{"formula": "tetragonal CCaRu", "sg": "P4/nmm", "case": "pressure: 3 GPa", "xc": "r²SCAN", "lattice constant a [Å]": 3.719, "lattice constant c [Å]": 7.837, "density [g/cm³]": 4.693, "mean distance to the nearest neighbour [Å]": 2.380, "shortest distance from Ca to its first shell of neighbours [Å]": 3.015, "longest distance from Ca to its first shell of neighbours [Å]": 3.267}
{"formula": "rhombohedral Mo4ReS6Te4", "sg": "R3m", "case": "pressure: 2 GPa", "xc": "r²SCAN+D3(BJ)", "lattice constant a [Å]": 3.279, "lattice constant c [Å]": 95.24, "density [g/cm³]": 7.148, "mean distance to the nearest neighbour [Å]": 2.482, "shortest distance from Mo to its first shell of neighbours [Å]": 2.401, "longest distance from Mo to its first shell of neighbours [Å]": 2.696}
{"formula": "monoclinic FeNiSe4", "sg": "P21/c", "xc": "GGA-PBEsol", "lattice constant a [Å]": 5.756, "lattice constant b [Å]": 5.782, "lattice constant c [Å]": 5.764, "density [g/cm³]": 7.451, "mean distance to the nearest neighbour [Å]": 2.354, "β of the conventional cell [°]": 90.42}
{"formula": "copper(II) aluminate spinel", "xc": "r²SCAN", "lattice constant a [Å]": 8.071, "density [g/cm³]": 4.585, "mean distance to the nearest neighbour [Å]": 1.914, "shortest distance from O to its first shell of neighbours [Å]": 1.908, "longest distance from O to its first shell of neighbours [Å]": 1.951, "observed": "a = 8.09 Å (H1_1 (spinel type), diffraction), density 4532 kg/m³ (293 K)"}
{"formula": "tetragonal CoCuTi4", "sg": "P4/mmm", "case": "-1% (110) biaxial strain", "xc": "GGA-PBEsol", "lattice constant a [Å]": 2.928, "lattice constant c [Å]": 9.921, "density [g/cm³]": 6.132, "mean distance to the nearest neighbour [Å]": 2.584, "shortest distance from Co to its first shell of neighbours [Å]": 2.524, "longest distance from Co to its first shell of neighbours [Å]": 2.558}
{"formula": "monoclinic Cu2HgS2Te2Zr", "sg": "C2", "xc": "HSE06", "lattice constant a [Å]": 13.15, "lattice constant b [Å]": 5.906, "lattice constant c [Å]": 5.921, "density [g/cm³]": 5.942, "mean distance to the nearest neighbour [Å]": 2.460, "β of the conventional cell [°]": 116.2}
{"formula": "rhombohedral BiNaO6RuSb", "sg": "R3", "xc": "r²SCAN", "lattice constant a [Å]": 5.430, "lattice constant c [Å]": 15.44, "density [g/cm³]": 6.959, "mean distance to the nearest neighbour [Å]": 2.071, "shortest distance from Na to its first shell of neighbours [Å]": 2.251, "longest distance from Na to its first shell of neighbours [Å]": 2.251}
{"formula": "rhombohedral Al2Co5V", "sg": "R-3m", "xc": "r²SCAN", "remark": "doubtful", "lattice constant a [Å]": 4.027, "lattice constant c [Å]": 19.66, "density [g/cm³]": 7.206, "mean distance to the nearest neighbour [Å]": 2.452}
{"formula": "In3SnBi", "sg": "P21/m", "xc": "GGA-PBEsol", "lattice constant a [Å]": 4.845, "lattice constant b [Å]": 4.878, "lattice constant c [Å]": 11.71, "density [g/cm³]": 8.220, "mean distance to the nearest neighbour [Å]": 3.196, "β of the conventional cell [°]": 101.2}
{"formula": "monoclinic ordered In0.6Al0.4P", "sg": "C2/m", "case": "-2.4% (001) biaxial strain", "xc": "r²SCAN", "lattice constant a [Å]": 12.24, "lattice constant b [Å]": 3.654, "lattice constant c [Å]": 9.402, "density [g/cm³]": 5.015, "mean distance to the nearest neighbour [Å]": 2.560, "shortest distance from Al to its first shell of neighbours [Å]": 2.488}
{"formula": "hexagonal CoIn8", "sg": "P-62m", "case": "-0.75% (0001) biaxial strain", "xc": "r²SCAN", "lattice constant a [Å]": 7.733, "lattice constant c [Å]": 4.043, "density [g/cm³]": 7.753, "mean distance to the nearest neighbour [Å]": 2.794, "shortest distance from In to its first shell of neighbours [Å]": 2.723, "longest distance from In to its first shell of neighbours [Å]": 3.217}
{"formula": "rhombohedral C3Ge7Si4", "sg": "R3m", "case": "+1.6% (0001) biaxial strain", "xc": "r²SCAN", "lattice constant a [Å]": 3.699, "lattice constant c [Å]": 62.59, "density [g/cm³]": 4.411, "mean distance to the nearest neighbour [Å]": 2.138, "shortest distance from Si to its first shell of neighbours [Å]": 1.885, "longest distance from Si to its first shell of neighbours [Å]": 2.397}
{"formula": "Sc2AgZn", "sg": "Pmma", "xc": "r²SCAN", "lattice constant a [Å]": 4.783, "lattice constant b [Å]": 3.358, "lattice constant c [Å]": 9.590, "density [g/cm³]": 5.674, "mean distance to the nearest neighbour [Å]": 2.889, "shortest distance from Zn to its first shell of neighbours [Å]": 2.858}
{"formula": "orthorhombic Se5Ta", "sg": "Cmcm", "case": "pressure: 1.5 GPa", "xc": "r²SCAN+D3(BJ)", "lattice constant a [Å]": 3.491, "lattice constant b [Å]": 13.06, "lattice constant c [Å]": 12.42, "density [g/cm³]": 6.751, "mean distance to the nearest neighbour [Å]": 2.515, "shortest distance from Se to its first shell of neighbours [Å]": 2.337}
{"formula": "Pd8Ni3Pt", "sg": "P1", "case": "+0.8% uniaxial strain along [100]", "xc": "GGA-PBEsol", "lattice constant a [Å]": 5.259, "lattice constant b [Å]": 5.389, "lattice constant c [Å]": 6.853, "density [g/cm³]": 12.28, "mean distance to the nearest neighbour [Å]": 2.597, "shortest distance from Pt to its first shell of neighbours [Å]": 2.575}
{"formula": "monoclinic Ag3Au3In2", "sg": "C2", "case": "+2% (001) biaxial strain", "xc": "r²SCAN", "lattice constant a [Å]": 6.113, "lattice constant b [Å]": 16.74, "lattice constant c [Å]": 5.811, "density [g/cm³]": 12.79, "mean distance to the nearest neighbour [Å]": 2.906, "shortest distance from In to its first shell of neighbours [Å]": 2.906}
{"formula": "rhombohedral CoFe4Sn2", "sg": "R-3m", "case": "pressure: 3 GPa", "xc": "r²SCAN", "lattice constant a [Å]": 4.232, "lattice constant c [Å]": 18.75, "density [g/cm³]": 8.904, "mean distance to the nearest neighbour [Å]": 2.482, "shortest distance from Sn to its first shell of neighbours [Å]": 2.615, "longest distance from Sn to its first shell of neighbours [Å]": 3.211}
{"formula": "tetragonal SeSn3Te2", "sg": "I4/mmm", "xc": "r²SCAN", "lattice constant a [Å]": 4.431, "lattice constant c [Å]": 18.75, "density [g/cm³]": 6.229, "mean distance to the nearest neighbour [Å]": 3.067, "shortest distance from Sn to its first shell of neighbours [Å]": 2.998, "longest distance from Sn to its first shell of neighbours [Å]": 3.222}
{"formula": "trigonal Al2LaLuO6", "sg": "P-3m1", "xc": "GGA-PBEsol", "lattice constant a [Å]": 3.534, "lattice constant c [Å]": 11.38, "density [g/cm³]": 6.261, "mean distance to the nearest neighbour [Å]": 1.941}
{"formula": "tetragonal Al4Ba", "sg": "I4/mmm", "case": "+0.75% (001) biaxial strain", "xc": "r²SCAN", "lattice constant a [Å]": 4.593, "lattice constant c [Å]": 11.28, "density [g/cm³]": 3.421, "mean distance to the nearest neighbour [Å]": 2.875, "shortest distance from Ba to its first shell of neighbours [Å]": 3.518, "longest distance from Ba to its first shell of neighbours [Å]": 3.637, "observed": "unstrained Al4Ba (tetragonal, I4/mmm): a = 4.539, c = 11.17 Å; unstrained Al4Ba (I4/mmm): density 3.54 g/cm³ (X-ray density)"}
{"formula": "monoclinic Cu3In3Ni4", "sg": "P2/m", "xc": "r²SCAN", "lattice constant a [Å]": 5.059, "lattice constant b [Å]": 4.014, "lattice constant c [Å]": 7.428, "density [g/cm³]": 8.525, "mean distance to the nearest neighbour [Å]": 2.470, "β of the conventional cell [°]": 96.14}
{"formula": "hexagonal chromium(III) nitride (CrN)", "sg": "P63/mmc", "case": "-1% uniaxial strain parallel to [1-100]", "xc": "r²SCAN", "lattice constant a [Å]": 2.668, "lattice constant c [Å]": 10.29, "density [g/cm³]": 6.867, "mean distance to the nearest neighbour [Å]": 2.000, "shortest distance from Cr to its first shell of neighbours [Å]": 1.995, "longest distance from Cr to its first shell of neighbours [Å]": 2.022, "observed": "unstrained CrN (fcc, Fm-3m): density 6.12 g/cm³"}
{"formula": "BaSr2PdO5", "sg": "Immm", "xc": "r²SCAN", "lattice constant a [Å]": 3.953, "lattice constant b [Å]": 5.949, "lattice constant c [Å]": 11.74, "density [g/cm³]": 6.005, "mean distance to the nearest neighbour [Å]": 2.225}
{"formula": "orthorhombic ordered GeS0.5Se0.5", "sg": "Pmn21", "xc": "r²SCAN+rVV10", "lattice constant a [Å]": 3.706, "lattice constant b [Å]": 10.74, "lattice constant c [Å]": 4.486, "density [g/cm³]": 4.769, "mean distance to the nearest neighbour [Å]": 2.481}
{"formula": "HgGa2S2Se2", "sg": "P1", "xc": "r²SCAN", "lattice constant a [Å]": 5.684, "lattice constant b [Å]": 5.723, "lattice constant c [Å]": 6.593, "density [g/cm³]": 5.428, "mean distance to the nearest neighbour [Å]": 2.368}
{"formula": "tetragonal KOS2V2", "sg": "P4/mmm", "case": "+1.6% (001) biaxial strain", "xc": "GGA-PBEsol", "lattice constant a [Å]": 3.928, "lattice constant c [Å]": 6.832, "density [g/cm³]": 3.483, "mean distance to the nearest neighbour [Å]": 2.374, "shortest distance from K to its first shell of neighbours [Å]": 3.347, "longest distance from K to its first shell of neighbours [Å]": 3.940}
{"formula": "zinc blende copper monobromide", "xc": "r²SCAN", "lattice constant a [Å]": 5.656, "density [g/cm³]": 5.265, "mean distance to the nearest neighbour [Å]": 2.449, "observed": "a = 5.69 Å (γ, cubic), density 5.132 g/cm³ (γ, 289 K, pycnometry)"}
{"formula": "CsVSe2", "sg": "C2/c", "case": "spins ferromagnetic", "xc": "GGA-PBEsol", "lattice constant a [Å]": 7.562, "lattice constant b [Å]": 12.64, "lattice constant c [Å]": 5.737, "density [g/cm³]": 4.461, "mean distance to the nearest neighbour [Å]": 2.674, "β of the conventional cell [°]": 111.9}
{"formula": "TiTe3", "sg": "P21/m", "case": "+1.5% uniaxial strain along [100]", "xc": "r²SCAN+D3(BJ)", "lattice constant a [Å]": 5.977, "lattice constant b [Å]": 3.739, "lattice constant c [Å]": 9.920, "density [g/cm³]": 6.535, "mean distance to the nearest neighbour [Å]": 2.812, "shortest distance from Te to its first shell of neighbours [Å]": 2.807}
{"formula": "orthorhombic F6NO2Pt", "sg": "Cmmm", "case": "pressure: 8 GPa", "xc": "r²SCAN+D3(BJ)", "lattice constant a [Å]": 6.074, "lattice constant b [Å]": 6.576, "lattice constant c [Å]": 5.322, "density [g/cm³]": 5.548, "mean distance to the nearest neighbour [Å]": 1.661, "shortest distance from O to its first shell of neighbours [Å]": 1.129}
{"formula": "monoclinic Se8SnTa2Zr", "sg": "P2/m", "case": "+1% uniaxial strain parallel to [010]", "xc": "r²SCAN+rVV10", "lattice constant a [Å]": 8.928, "lattice constant b [Å]": 3.695, "lattice constant c [Å]": 9.054, "density [g/cm³]": 6.707, "mean distance to the nearest neighbour [Å]": 2.610, "shortest distance from Zr to its first shell of neighbours [Å]": 2.680}
{"formula": "TaMoFe4", "sg": "P-3m1", "case": "+2.4% biaxial strain in the (0001) plane", "xc": "GGA-PBEsol", "remark": "doubtful", "lattice constant a [Å]": 4.768, "lattice constant c [Å]": 7.566, "density [g/cm³]": 11.15, "mean distance to the nearest neighbour [Å]": 2.461, "shortest distance from Mo to its first shell of neighbours [Å]": 2.680, "longest distance from Mo to its first shell of neighbours [Å]": 2.888}